First-principles data

- Ag3Zn2F7 in I4/mmm, No. 139, 16 GPa: HSE06 calculated energy gap 3.2 eV
- Ba2PtNiS6 in Fm-3m: SCAN calculated energy gap 0.0 eV
- Cd2HgS2Te in Imm2, No. 44: r2SCAN calculated energy gap 0.5 eV
- MnPt2Se6 in C2/m, No. 12, FM spin arrangement: HSE06 calculated energy gap 0.0 eV
- Ba2CoPtN in P4/mmm, No. 123, 4 GPa: HSE06 calculated energy gap 0.0 eV
- HgMg2S3 in P3m1, on the lattice of PbMg2S3: HSE06 calculated energy gap 1.6 eV
- MoCu3RuNi3 in Pmm2, No. 25: PBEsol calculated energy gap 0.0 eV
- tetragonal CHN, 2 GPa: M05-2X calculated energy gap 11.1 eV
- GdCoPbSi2 in Aem2, at 5 GPa: HSE06 calculated energy gap 0.0 eV
- Na2LiCa6N3Te3 in C2/m: HSE06 calculated energy gap 1.2 eV
- V6CrOsRu4 in Immm: PBEsol calculated energy gap 0.0 eV
- Sr3ZrTi2O9 in Cmmm, No. 65, 6 GPa: LAK calculated energy gap 2.8 eV
- V5Pt in C2/m, No. 12: HSE06 calculated energy gap 0.0 eV
- Mo3VSe4Te4 in Pm, -3% uniaxial strain along [010]: rev-vdW-DF2 calculated energy gap 0.0 eV
- Sc2InSe in R3m, No. 160: HSE06 calculated energy gap 0.0 eV
- ZnO in P3m1, No. 156, +1.2% equibiaxial strain in (0001): HSE06 calculated energy gap 2.4 eV [expt.: unstrained ZnO (phase not stated): band gap 3.4 eV (Zn-excess phosphor)]
- Hf2PtS2Se4 in Cm, No. 8, under uniaxial strain of +1% in the [001] direction: evGW0@r²SCAN calculated energy gap 1.8 eV
- CeGa in Cmcm, No. 63: TM calculated energy gap 0.0 eV
- Ag4Ge2S4TeSe in Cm, -2% biaxial strain in the (001) plane: HSE06 calculated energy gap 1.4 eV
- paraelectric LiNbO3 in R-3c: HSE06 calculated energy gap 4.0 eV [expt.: LiNbO3 (R3c): optical gap 3.78 eV (single crystal, indirect, non-reduced crystal, optical absorption)]
- In2SnGeGa2S6 in Amm2: HSE06 calculated energy gap 0.0 eV
- Cr5B3 in I4/mcm, No. 140, +1.5% equibiaxial strain in (001): LDA calculated energy gap 0.0 eV [expt.: unstrained Cr5B3 (I4/mcm): band gap 0 eV (metallic, no gap)]
- Co2Mg3 in P-3m1: HSE06 calculated energy gap 0.0 eV
- Pd2Pt2Al in I4/mmm, No. 139, lattice parameters set to Pd2Au2Al values: PBEsol calculated energy gap 0.0 eV